DFT results

Compound, Case, Method, Remark, Piezoelectric charge coefficient (d33) [pm/V], Piezoelectric charge coefficient (d31) [pm/V], Piezoelectric charge coefficient (d15) [pm/V], "d33,f (clamped film, along c) [pm/V]"
"(Zn, Si)-codoped w-AlN with Zn on 8.33% and Si on 8.33% of cation sites", "0 GPa, Al40Zn4Si4N48 quasirandom supercell, single configuration, one polar domain", r2SCAN, the same calculation in r2SCAN+rVV10 missed its lab check, 4.6, -2.0, -2.5, 3.54